Na2HgSiS3Se in Cm by GW (G0W0@PBE) => calculated E_gap 2.3 eV
1T-Gd2CCl2 in P-3m1, No. 164 by LDA+U (remark: doubtful: the gap is so narrow that the bands may be inverted) => hole conductivity effective mass (directional harmonic mean) 0.875 mₑ